Calculated properties

With r2SCAN+rVV10, we obtain for K2NaP (potassium sodium phosphide) (F-43m) a net spin moment of 0.0 Bohr magnetons per atom. Calculations on tantalum trisulfide (P-1) with r2SCAN+rVV10 yield a net spin moment of 0.0 Bohr magnetons per atom. Calculations on zinc-blende indium antimonide (F-43m) with DFT (PBEsol) yield a net spin moment of 0.0 Bohr magnetons per atom. With DFT (r2SCAN), we obtain for titanium oxyfluoride (P2/m) a net spin moment of 0.0 Bohr magnetons per atom. Calculations on Li2NiAsH (P4/mmm) with DFT (r2SCAN) yield a net spin moment of 0.0 Bohr magnetons per atom. With r2SCAN+rVV10, we obtain for AgCuI2 (silver copper iodide) (I-42d) a net spin moment of 0.0 Bohr magnetons per atom. With DFT (r2SCAN), we obtain for intermetallic Mg2Tl (Pnma) a net spin moment of 0.0 Bohr magnetons per atom. Calculations on monoclinic Cu2SiS3 with hybrid DFT (HSE06) yield a net spin moment of 0.0 Bohr magnetons per atom.